Simulation summary

## cesium hexafluoroscandate (P4/mnc)
DD-r2SCANH with spin-orbit coupling results
difference between the lowest direct and fundamental band gaps (E_dir − Eg) in DD-r2SCANH: 0.07 eV

## calcium tungsten oxide (P2/c)
DD-r2SCANH with spin-orbit coupling results
difference between the lowest direct and fundamental band gaps (E_dir − Eg) in DD-r2SCANH: 0.18 eV

## Cs2AgTaS4 (Fddd)
DD-r2SCANH with spin-orbit coupling results
difference between the lowest direct and fundamental band gaps (E_dir − Eg) in DD-r2SCANH: 0.13 eV

## sodium hexafluoroscandate (R3)
DD-r2SCANH results
difference between the lowest direct and fundamental band gaps (E_dir − Eg) in DD-r2SCANH: 0.00 eV

## Na2GeSe3 (P2_1/c)
DD-r2SCANH with spin-orbit coupling results
difference between the lowest direct and fundamental band gaps (E_dir − Eg) in DD-r2SCANH: 0.00 eV

## rubidium lanthanum tungstate (C2/m)
DD-r2SCANH with spin-orbit coupling results
difference between the lowest direct and fundamental band gaps (E_dir − Eg) in DD-r2SCANH: 0.03 eV

## LaHfSbO6 (P312)
DD-r2SCANH with spin-orbit coupling results
difference between the lowest direct and fundamental band gaps (E_dir − Eg) in DD-r2SCANH: 0.02 eV

## Sc2GeTe4 (C2/m)
DD-r2SCANH with spin-orbit coupling results
difference between the lowest direct and fundamental band gaps (E_dir − Eg) in DD-r2SCANH: 0.06 eV

## Cu2AlBSe4 (I-4)
DD-r2SCANH with spin-orbit coupling results
difference between the lowest direct and fundamental band gaps (E_dir − Eg) in DD-r2SCANH: 0.00 eV

## aluminium selenide (Cc)
DD-r2SCANH with spin-orbit coupling results
difference between the lowest direct and fundamental band gaps (E_dir − Eg) in DD-r2SCANH: 0.02 eV

## Ag2MgGeSe4 (I-4)
DD-r2SCANH with spin-orbit coupling results
difference between the lowest direct and fundamental band gaps (E_dir − Eg) in DD-r2SCANH: 0.00 eV

## NbV3O10 (P-4m2)
DD-r2SCANH with spin-orbit coupling results
difference between the lowest direct and fundamental band gaps (E_dir − Eg) in DD-r2SCANH: 0.00 eV

## Sb3AsS6 (Pmc2_1)
DD-r2SCANH with spin-orbit coupling results
difference between the lowest direct and fundamental band gaps (E_dir − Eg) in DD-r2SCANH: 0.00 eV

## silicon monoselenide (Pmma)
DD-r2SCANH with spin-orbit coupling results
difference between the lowest direct and fundamental band gaps (E_dir − Eg) in DD-r2SCANH: 0.00 eV

## dolomite-type BaTi(BO3)2 (R-3)
DD-r2SCANH with spin-orbit coupling results
difference between the lowest direct and fundamental band gaps (E_dir − Eg) in DD-r2SCANH: 0.02 eV

## CaBi4O8 (P-1)
DD-r2SCANH with spin-orbit coupling results
difference between the lowest direct and fundamental band gaps (E_dir − Eg) in DD-r2SCANH: 0.36 eV